Computed values

Q: What does HSE06 give for the C–vacancy pair moving on the O sublattice in cubic yttrium oxide in Ia-3, No. 206 (path: the lowest for long-range travel, charge -2) (remark: a rival form or path lies close; not checked against measurements)?
A: The lowest principal value of the saddle's elastic dipole less the ground state's orientation average (positive if it expands the crystal) is -1.3 eV, the middle principal value of the saddle's elastic dipole less the ground state's orientation average (positive if it expands the crystal) is 3.6 eV and the highest principal value of the saddle's elastic dipole less the ground state's orientation average (positive if it expands the crystal) is 12.9 eV.

Q: What does PBEsol give for interstitial Cl diffusion in zinc-blende boron arsenide (path: the lowest for long-range travel, charge -1) (remark: not checked against measurements)?
A: The lowest principal value of the saddle's elastic dipole less the ground state's orientation average (positive if it expands the crystal) is -11.9 eV, the middle principal value of the saddle's elastic dipole less the ground state's orientation average (positive if it expands the crystal) is 4.5 eV and the highest principal value of the saddle's elastic dipole less the ground state's orientation average (positive if it expands the crystal) is 4.9 eV.

Q: What does HSE06 give for interstitial C diffusion in rhombohedral lanthanum aluminate (path: the lowest for long-range travel, charge -2) (remark: rough, as the host's stress is far from linear; a rival form or path lies close; not checked against measurements)?
A: The lowest principal value of the saddle's elastic dipole less the ground state's orientation average (positive if it expands the crystal) is -3.5 eV, the middle principal value of the saddle's elastic dipole less the ground state's orientation average (positive if it expands the crystal) is 4.7 eV and the highest principal value of the saddle's elastic dipole less the ground state's orientation average (positive if it expands the crystal) is 16.2 eV.